Computed values

[HSE06 hybrid DFT] cubic Ir2FeMg in #225: net magnetization = 1.06 Bohr magnetons per atom
[HSE06 hybrid DFT] triclinic Ga3ZnLa in #2, neutral gallium-site vacancy (5-fold site), 30-site supercell, all Δμ = 0 relative to the elemental phases (remark: doubtful: it includes the strain energy of another functional's geometry): energy of formation = 0.98 eV
[PBEsol+SOC] MnAl5 in P6322, (10-10) surface, 4.1 Å film: surface energy σ = 1.57 J/m^2
[r2SCAN meta-GGA] rhombohedral CaSrNI(11-20) surface in #166, thickness t = 9.6 Å: conduction band minimum below the vacuum level = 1.97 eV
[DFT (PBEsol)] trigonal Ag2Pt(10-11) surface in #164, thickness t = 11.4 Å: surface energy σ = 1.63 J/m^2
[HSE06 hybrid DFT] trigonal Al2EuGe2(11-20) surface in #164, thickness t = 6.3 Å: DOS within ~0.2 eV of EF = 0.155 states/eV per atom, spin polarization near EF = 56.11 %, max. atomic spin moment ms = 6.959 Bohr magnetons
[r2SCAN meta-GGA] Sc4Ti4Si3Ge in I4mm: calculated density = 4.001 g/cm3, mean distance to the closest neighbouring atom = 2.735 Å, unit-cell edge length a = 5.504 Å, length of lattice vector c = 14.47 Å, mean bond length at the Si site for 9-fold coordination = 2.769 Å, mean bond length at the Ge site for 9-fold coordination = 2.784 Å
[r2SCAN meta-GGA] Co4V2SiGe3 in Amm2: net magnetization = 0.59 Bohr magnetons per atom
[rMS-RPBEl] Nb2IrS6 in C2/m, sheet, 2 layers (remark: doubtful): work function Φ = 4.84 eV
[DFT (PBEsol)] monoclinic ordered CdS0.75Te0.25(010) surface in #8, thickness t = 8.5 Å: surface energy σ = 0.29 J/m^2
[r2SCAN meta-GGA] ZrIn3 in I4/mmm, (100) surface, 10.6 Å film: work function Φ = 4.23 eV
[HSE06 hybrid DFT] monoclinic Ge5Si2C in #8, neutral germanium-site vacancy (site 2 of 5), simulation box of 32 atoms: DOS within ~0.4 eV of EF = 0.125 states/eV per atom
[MACE-MPA-0 (machine-learned potential)] rhombohedral VB3 in #166, neutral native boron interstitial, supercell size: 32 atoms, chemical potential limit: V-rich: energy of formation = 1.95 eV
[HSE06 hybrid DFT] hexagonal PtLa2As2(10-10) surface in #194, thickness t = 7.5 Å: DOS within ~0.2 eV of EF = 0.242 states/eV per atom
[r2SCAN meta-GGA] tetragonal Zn4Zr5Sc(110) surface in #123, thickness t = 4.6 Å: mean distance to the closest neighbouring atom = 2.826 Å, slab thickness between the outermost nuclei = 2.614 Å, shortest interatomic distance d_min = 2.768 Å
[r²SCAN+rVV10] cubic USi3(311) surface in #221, thickness t = 12.0 Å: work function Φ = 4.06 eV
[r2SCAN meta-GGA] triclinic Mo2ZrHfO10 in #2: conduction-band effective mass = 1.18 m0
[HSE06 hybrid DFT] RbSb in P21/c, (010) surface, 7.2 Å film: calculated band gap = 0.51 eV [experiment: bulk RbSb (P212121): band gap 0.88 eV]
[DFT (PBEsol)] orthorhombic Cu13Au3 in #38, silver incorporated on the gold sublattice (next to 2 Au and 10 Cu), 1-in-6 replacement: substitution energy E_sub = 0.35 eV
[HSE06+D3(BJ)] CdI2-type ZrTe2, sodium incorporated on the zirconium sublattice, 1-in-9 replacement: DOS within ~0.4 eV of EF = 0.281 states/eV per atom
[DFT (PBEsol)] tetragonal Bi2O2Te in #139: volume = 19.9 Å^3/atom
[MGGAC] stibnite Sb2S3 in #62, palladium incorporated on the antimony sublattice (5-fold site), 1-in-16 replacement: net spin magnetization integrated over the cell = 1.012 Bohr magnetons, max. atomic spin moment ms = 0.422 Bohr magnetons
[r²SCAN+D3(BJ)] orthorhombic InAuTe2 in #60, neutral tellurium on the indium site, simulation box of 32 atoms: average nearest-neighbor outward relaxation at the defect site = 0.201 Å, largest displacement of a host atom = 0.570 Å
[DFT-LDA] Co7Al11Ge in P-1, far pair: DOS within ~0.4 eV of EF = 0.516 states/eV per atom
[HSE06 hybrid DFT] In2Sr2O5, (100) surface slab, thickness: approx. 14 Å, indexing: ordered cell, substitution: Ca for outermost Sr: calculated band gap = 2.58 eV
[r2SCAN meta-GGA] GaIn2Sr4, (10-11) surface slab, thickness: approx. 14 Å, indexing: ordered cell, substitution: La for outermost Sr: DOS within ~0.2 eV of EF = 0.884 states/eV per atom
[HSE06 hybrid DFT] triclinic V2Ba4Se5S3 in #1: max. atomic spin moment ms = 1.068 Bohr magnetons
[r2SCAN meta-GGA] chalcopyrite AlCuSe2, indium incorporated on the aluminum sublattice, 1-in-8 replacement: unit-cell edge length a = 5.621 Å, length of lattice vector c = 11.12 Å, average distance from the impurity site to the 4 nearest atoms = 2.585 Å, relative variation of the volume per atom = 1.647 %
[DD-PBE0] Pt2Bi2O7 pyrochlore: calculated maximum bandgap in the neighbourhood of the Fermi energy = 1.660 eV, calculated energy of the lowest unoccupied state relative to the highest occupied state = 1.660 eV
[HSE06 hybrid DFT] Sn2Si3C2Ge3 in C2, Ga substituting for Sn, 1 in 6: calculated energy of the lowest unoccupied state relative to the highest occupied state = 0.000 eV
[DFT (PBEsol)] monoclinic AlGa3SeTe5(010) surface in #8, thickness t = 6.2 Å: calculated smallest valence-to-conduction band gap at the same k-point = 0.844 eV
[DFT (PBEsol)] rhombohedral Al5GaSb6 in #146, neutral hydrogen interstitial defect, simulation box of 48 atoms: calculated maximum bandgap in the neighbourhood of the Fermi energy = 0.613 eV, calculated energy of the lowest unoccupied state relative to the highest occupied state = 0.000 eV